According to r2SCAN+rVV10, rutile-phase TiO2 doped substitutionally with 1 Nd in place of Ti and interstitially with 1 H per 16 formula units (lowest-energy configuration found, relaxed to zero stress, space group P1, parent rutile axes with a ≤ b) (remark: not checked against measurements; the rutile cell is partly reconstructed; the rutile cell can't hold a distortion that may lower it; the cell is polar, so this may be a frozen ferroelectric's response; undoped rutile TiO2 comes out much too soft; includes local shifts around the defects) has an ionic polarization calculated from formal charges of 11.0 μC/cm².

At the GGA-PBEsol level, perovskite CaTiO3 with 1 Sr for Ca and 1 Hf for Ti in 8 formula units (one quasi-random cell, stress-free, space group P1, pseudocubic axes a ≤ b ≤ c) (remark: not checked against measurements; the perovskite cell's tilts and polarity may come from its cation order; the cell is polar, so this may be a frozen ferroelectric's response; includes local shifts around the defects) shows an ionic polarization calculated from formal charges of 11.2 μC/cm².

According to GGA-PBEsol, perovskite CaTiO3 with 2 Er for Ti and 1 O vacancy in 8 formula units (lowest arrangement found, stress-free, space group P1, pseudocubic axes a ≤ b ≤ c) (remark: not checked against measurements; the cell is polar, so this may be a frozen ferroelectric's response; includes local shifts around the defects) has an ionic polarization calculated from formal charges of 20.2 μC/cm².